Simulation summary

## Na5IO6 (space group C2/m)
DFT (r2SCAN) results
ΔE<sub>f</sub>: -1.5 eV atom⁻¹

## LiMn<sub>31</sub>Si<sub>8</sub>B<sub>12</sub> (space group Pm, No. 6)
DFT (r2SCAN) results
ΔE<sub>f</sub>: -0.3 eV atom⁻¹

## MgZn<sub>3</sub>BeSe<sub>5</sub> (space group P3m1, No. 156)
DFT (r2SCAN) results
ΔE<sub>f</sub>: -0.9 eV atom⁻¹

## Ti<sub>10</sub>O<sub>19</sub> (space group P-1, No. 2)
DFT (r2SCAN) results
ΔE<sub>f</sub>: -3.3 eV atom⁻¹
experiment: Ti10O19 (phase not stated): formation enthalpy = -8967.7 kJ/mol (298 K)

## KCuSnTe2 (space group Pnma)
r2SCAN+rVV10 results
ΔE<sub>f</sub>: -0.5 eV atom⁻¹

## Pd2PtAl6 (space group I4/mcm)
DFT (r2SCAN) results
ΔE<sub>f</sub>: -0.6 eV atom⁻¹

## Ti2Cu2GeSi (space group Pmn21)
DFT (r2SCAN) results
ΔE<sub>f</sub>: -0.5 eV atom⁻¹

## TaAl<sub>2</sub>Ge (space group I4/mmm, No. 139)
DFT (r2SCAN) results
ΔE<sub>f</sub>: -0.2 eV atom⁻¹

## Os<sub>2</sub>FeSb (space group Fm-3m, No. 225)
DFT (r2SCAN) results
ΔE<sub>f</sub>: 0.4 eV atom⁻¹

## RbBa<sub>2</sub>Pt<sub>8</sub> (space group Cm, No. 8)
DFT (r2SCAN) results
ΔE<sub>f</sub>: -0.5 eV atom⁻¹

## CaAl2ThO6 (space group Pmn21)
PBE0 results
ΔE<sub>f</sub>: -3.4 eV atom⁻¹

## Hf<sub>8</sub>GeSi<sub>7</sub> (space group Pm, No. 6)
DFT (r2SCAN) results
ΔE<sub>f</sub>: -0.8 eV atom⁻¹

## Ta<sub>3</sub>Se (space group P4<sub>2</sub>/nbc, No. 133)
r2SCAN+rVV10 results
ΔE<sub>f</sub>: -0.2 eV atom⁻¹

## LiAl<sub>2</sub>AsS<sub>2</sub> (space group I-4m2, No. 119)
r2SCAN+rVV10 results
ΔE<sub>f</sub>: -1.1 eV atom⁻¹

## Ba6In2Al10O23(O2) (space group C2)
DFT (r2SCAN) results
ΔE<sub>f</sub>: -3.0 eV atom⁻¹

## Sr3P2O (space group R-3c)
DFT (r2SCAN) results
ΔE<sub>f</sub>: -1.7 eV atom⁻¹